Computed values

| crystal | space group | method | result |
|---|---|---|---|
| SrMg5SbAs3 | P3m1 | r2SCAN+rVV10 | ρ 3.83 g/cc; E_hull (compound itself excluded from the hull) 33 meV per atom; cohesive energy (E_coh) 3.18 eV atom⁻¹ |
| CsRhSb | P4/nmm | optB88-vdW | net magnetic moment μ 0.00 μ_B/atom |